Simulation summary

Task: estimate the r2SCAN meta-GGA result for an excess oxygen atom in a-Ti<sub>38</sub>B<sub>25</sub>N<sub>37</sub> (averaged over structural models) (remark: not checked against measurements; a cell of the glass isn't fully settled; the settled glass's own saddles weren't calculated, which makes the barrier unsure; a learned potential made the glass).
Answer: zero-point correction to the activation energy of permeation (from triplet O2 gas) 0.02 eV